First-principles data

BaTi(AsO4)2 [#147]; r2SCAN shifted to the HSE06 gap; refractive index n (λ → ∞) 1.86; high-frequency relative permittivity 3.45; refractive index at a wavelength of 589 nm 1.90; long-wavelength Δn 0.006; birefringence value (Δn) at λ = 589 nm 0.005; Abbe's number 30
La4RuZn2 [#12]; r²SCAN; bulk modulus B_0 40 GPa
HgCdO2 [#12]; r²SCAN; m_e* (DOS) 0.39 m0; CB effective density of states at room temperature 6.1e+18 per cm³; energy offset of the second conduction band from the first 3.97 eV; hole mass 1.3 m0; hole DOS effective mass 3.8 m0; valence band effective density of states N_v at room temperature 1.9e+20 per cm³
Sc8PTe3Se3 [R-3m]; r²SCAN; computed energy gap including spin-orbit interaction 0.00 eV
NaAlPo2 [#140]; r2SCAN+rVV10 shifted to the HSE06 gap; n_⊥c (λ = 589 nm) 3.42; refractive index along the c axis at 589 nm 3.70
K3NpSb2Se6 [#12]; r2SCAN+rVV10; [101] hole mass 14 m0
TiAlSi [Cmcm]; r²SCAN; titanium electric field gradient (V_zz) -3.00 ×10²¹ V/m²; η of the EFG at Ti 0.68; absolute value of the nuclear quadrupole coupling constant of titanium 17.9 MHz; highest pure quadrupole resonance frequency of titanium 3.65 MHz; aluminum electric field gradient (V_zz) 0.78 ×10²¹ V/m²; η of the EFG at Al 0.12
C3H4N2S [#61]; r2SCAN+rVV10 shifted to the HSE06 gap; direct-transition absorption onset at α = 1 × 10⁴ cm⁻¹ 4.39 eV; computed E_onset − E_g 0.12 eV; direct-transition absorption onset at α = 10 × 10⁴ cm⁻¹ 4.51 eV; absorption coefficient at 589 nm from direct transitions 0.00 per μm; η_max of an ideal 0.5 μm thick solar cell (direct transitions only) 0.0 %
Ca2Ga2GeO7 [#4]; r²SCAN; elastic constant C44 58.1 GPa; elastic constant C55 32.2 GPa; elastic constant C66 13.0 GPa; elastic constant C15 -0.7 GPa; elastic constant C25 -1.3 GPa; elastic constant C35 -2.6 GPa
Sc3Ag2Al [#123]; r²SCAN; elastic constant C11 113 GPa; elastic constant C12 70.0 GPa; elastic constant C13 74.3 GPa; elastic constant C33 116 GPa; elastic constant C44 60.1 GPa; elastic constant C66 60.6 GPa
NbNiRh [#38]; r²SCAN; imaginary part of the interband dielectric function at 0.5 eV 81; imaginary part of the interband dielectric function at 0.75 eV 61; imaginary part of the interband dielectric function at 1 eV 45; imaginary part of the interband dielectric function at 1.25 eV 36; imaginary part of the interband dielectric function at 1.5 eV 33; imaginary part of the interband dielectric function at 2 eV 31
ScHfTi2Sb2 [#107]; r²SCAN; enthalpy of formation -0.70 eV/atom